Calculated properties

r2SCAN predicts that U2MnSi3 [Pmm2] has a magnetization M of 0.45 μ_B/atom.
harmonic phonons (PBEsol, with r²SCAN's Born charges) predicts that BaAg4PbS4 [P-3m1] (element: Ag) has a PBEsol frequency of the lowest zone-center optical mode (imaginary given as negative) of 22 cm-1, an ω_max(Γ) (PBEsol, no NAC) of 255 cm-1, a lowest phonon frequency at cell-doubling q-points (PBEsol, negative if imaginary) of 14 cm-1, a largest imaginary phonon frequency from PBEsol (shown as negative, 0 if none) of 0 cm-1, a maximum lattice vibrational frequency at the PBEsol level of 264 cm-1 and an average phonon wavenumber in GGA-PBEsol of 122 cm-1.
HSE06 predicts that Sr7Ti2O11 [C2/m] has a computed band-gap energy of 4.15 eV.
r²SCAN+rVV10 predicts that matlockite-type gadolinium oxide chloride has a magnetization M of 0.00 μ_B/atom.
DD-r²SCANH with spin-orbit coupling predicts that YOBr (yttrium oxide bromide) [P4/nmm] has a DD-r2SCANH minimum direct gap minus fundamental gap of 0.00 eV.
PBEsol predicts that CrMn2GaB4 [Pmmm] has a ρ_calc of 6.79 g/cc and a DOS at the Fermi level of 0.29 per eV per atom.
r²SCAN+rVV10 predicts that KLi3Br4 [Pmn21] has a ρ_calc of 2.82 g/cc and an E_coh of 3.21 eV atom⁻¹.
r²SCAN+U gives Mn16O31 [Cm] (remark: the magnetic order is undecided) a magnetization M of 0.94 μ_B/atom.